Calculated properties

We ran hybrid DFT (HSE06) on N on the O site in Cu₃O₁₂Ru₄ in Im3̄ (1 in 24) and found that its density of states within about 0.4 eV of the Fermi energy is 0.240 states/eV per atom. We ran PBEsol+SOC on a neutral Mo antisite on the W site in B2 MoW in Pm3̄m (32-atom cell) and found that its density of states within about 0.4 eV of the Fermi energy is 0.548 states/eV per atom.